DFT results

With RPBE + harmonic transition-state theory on rescaled rev-vdW-DF2 geometries and vibrations, we obtain for F migration toward the surface in the Si/Ti-terminated C54-TiSi2(131) slab (axes a < b < c, the most weakly bound atom of an adsorbed layer of 5.4 F atoms/nm² (4 per cell), with the others left on the surface, from its most stable site up to 2.15 Å deep to that on the surface) (remark: not checked against measurements; the saddle leads to a state with a displaced host atom) a log₁₀(k/s⁻¹) at 200 °C of 12.2, a log₁₀(k/s⁻¹) at 300 °C of 12.3 and a log₁₀(k/s⁻¹) at 400 °C of 12.4.
With rev-vdW-DF2 + harmonic transition-state theory, we obtain for outward fluorine transport at the (100)-oriented tungsten surface (1.2 fluorine atoms per square nanometer, reaching the best surface site from the best buried site no deeper than 2.15 Å) (remark: not checked against measurements) a log₁₀(k/s⁻¹) at 200 °C of 7.9, a log₁₀(k/s⁻¹) at 300 °C of 8.6 and a log₁₀(k/s⁻¹) at 400 °C of 9.1.